MgPb2SSe2 (space group Cmc21) | PET-OMat-S (machine-learned potential) (remark: without LO-TO splitting) | top zone-centre optical mode 293 cm-1
Au3Hg2In3Se8 (space group P-4) | DFT-PBEsol (remark: without LO-TO splitting) | top zone-centre optical mode 203 cm-1
TiMoAs (space group P-62m) | MACE-MPA-0 (machine-learned potential) (remark: without LO-TO splitting) | top zone-centre optical mode 291 cm-1
BaMg2Hg3O6 (space group C2/m) | MACE-MPA-0 (machine-learned potential) (remark: without LO-TO splitting) | top zone-centre optical mode 653 cm-1
NaScTa2O6 (space group Fm-3m) | MACE-MPA-0 (machine-learned potential) (remark: without LO-TO splitting) | top zone-centre optical mode 886 cm-1
CsCdIrCl6 (space group P312) | vdW-DF-cx (remark: without LO-TO splitting) | top zone-centre optical mode 324 cm-1
Au2CuSn (space group Fm-3m) | SevenNet-0 (machine-learned potential) (remark: without LO-TO splitting) | top zone-centre optical mode 102 cm-1
Hf6CdBi2 (space group P-62m) | SevenNet-l3i5 (machine-learned potential) (remark: doubtful: it relaxed to a cell whose proportions differ from the given one's by over 8%; without LO-TO splitting) | top zone-centre optical mode 180 cm-1
Lu2AsBi (space group P4/nmm) | DFT-HSE06 (remark: without LO-TO splitting) | top zone-centre optical mode 220 cm-1
Na2TlNbO4 (space group I-42m) | MACE-MPA-0+D3(BJ) (machine-learned potential) (remark: without LO-TO splitting) | top zone-centre optical mode 750 cm-1
Nb3MoN2 (space group P3m1) | DFT-PBEsol (remark: without LO-TO splitting) | top zone-centre optical mode 552 cm-1
CaSiCl6 (space group R-3) | PET-MAD-S 1.6 (machine-learned potential) (remark: without LO-TO splitting) | top zone-centre optical mode 391 cm-1
Y3Co2Zn (space group P4/mmm) | PET-OMat-S (machine-learned potential) (remark: without LO-TO splitting) | top zone-centre optical mode 182 cm-1
Cu3Co (space group Immm) | EAM (force field) (remark: without LO-TO splitting) | top zone-centre optical mode 265 cm-1
Al3VO7 (space group R3m) | PET-MAD-S 1.6 (machine-learned potential) (remark: without LO-TO splitting) | top zone-centre optical mode 1051 cm-1
KrF3 (space group P21/c), P = 1 GPa | rVV10 (remark: without LO-TO splitting) | top zone-centre optical mode 551 cm-1
UO3 (space group P212121), +1.8% shear strain between [100] and [010] | DFT-r2SCAN (remark: without LO-TO splitting) | top zone-centre optical mode 797 cm-1
RePt2SSe5 (space group P3m1) | r²SCAN+rVV10 (remark: doubtful; without LO-TO splitting) | top zone-centre optical mode 318 cm-1
GaAlPAs (space group Pmm2), -3% (001) biaxial strain | DFT-PBEsol (remark: without LO-TO splitting) | top zone-centre optical mode 434 cm-1
BaPbMnZn2As2O2 (space group I4mm) | SevenNet-0 (machine-learned potential) (remark: without LO-TO splitting) | top zone-centre optical mode 360 cm-1
Pb4GeSe2Te3 (space group I4mm) | DFT-PBEsol (remark: without LO-TO splitting) | top zone-centre optical mode 136 cm-1
Hg4SSe3 (space group P3m1) | PET-OMat-S (machine-learned potential) (remark: without LO-TO splitting) | top zone-centre optical mode 228 cm-1
LaPd3 (space group P63/mmc) | DFT-r2SCAN (remark: without LO-TO splitting) | top zone-centre optical mode 159 cm-1
Cr3Ni2 (space group P4/mmm) | MEAM (force field) (remark: without LO-TO splitting) | top zone-centre optical mode 311 cm-1
AuZn2Sn (space group P4/mmm) | PET-MAD-S 1.6 (machine-learned potential) (remark: without LO-TO splitting) | top zone-centre optical mode 128 cm-1
CdBr2, sheet, -1% uniaxial strain in its plane, at right angles to a shortest lattice vector | DFT (LDA) (remark: without LO-TO splitting) | top zone-centre optical mode 190 cm-1
TaNbSi2P2 (space group Pm) | DFT-r2SCAN (remark: without LO-TO splitting) | top zone-centre optical mode 396 cm-1
Zr2V2S7Se (space group Cm) | MACE-MPA-0 (machine-learned potential) (remark: without LO-TO splitting) | top zone-centre optical mode 347 cm-1
Ni5Co2Pt4 (space group Cm) | MACE-MPA-0 (machine-learned potential) (remark: without LO-TO splitting) | top zone-centre optical mode 235 cm-1
Ta3SnGe5 (space group C2) | MACE-MPA-0 (machine-learned potential) (remark: without LO-TO splitting) | top zone-centre optical mode 232 cm-1
CuMg5 (space group P4/mmm) | DFT-PBEsol (remark: without LO-TO splitting) | top zone-centre optical mode 264 cm-1
C16H20S2 (space group P-1) | r²SCAN+D3(BJ) (remark: without LO-TO splitting) | top zone-centre optical mode 3205 cm-1